First-principles data

Calculations on FrCdICl2 (No. 123) with LAK (remark: doubtful: the cell and its end members may not have kept one structure) yield an energy of mixing from FrCdCl3 and FrCdI3 in the Pm-3m structure of 43.85 meV/atom.